DFT results

Compound	Symmetry	Method	Result
Cl6 Ga1 In2 Np1	R3, rhombohedral	r²SCAN+U	mean In Bader volume 35.0 Å3; mean Ga Bader volume 25.1 Å3; mean Np Bader volume 21.6 Å3; mean Cl Bader volume 34.5 Å3
Ge1 Mn5	Cmmm, orthorhombic	r2SCAN	mean Mn Bader volume 13.1 Å3; mean Ge Bader volume 18.0 Å3
Eu1 Ge3 Pt1	I4mm, tetragonal	r2SCAN	mean Eu Bader volume 19.7 Å3; mean Pt Bader volume 24.2 Å3; mean Ge Bader volume 18.9 Å3
Sc4CTe2S	P2/m	r2SCAN	mean Sc Bader volume 11.2 Å3; mean C Bader volume 20.6 Å3; mean Te Bader volume 34.3 Å3; mean S Bader volume 25.5 Å3